Task: estimate the RPBE result for the (112) face of Ga2RhNiLa (No. 129) (remark: on (112), next to Rh).
Answer: barrier to splitting gaseous CH4 in RPBE 1.16 eV and transition-state energy for splitting CH4 in RPBE 1.16 eV

Task: estimate the RPBE result for the (010) face of NiY2Lu (No. 62) (remark: on (010), next to Y).
Answer: barrier to splitting gaseous CH4 in RPBE 0.79 eV and transition-state energy for splitting CH4 in RPBE 0.79 eV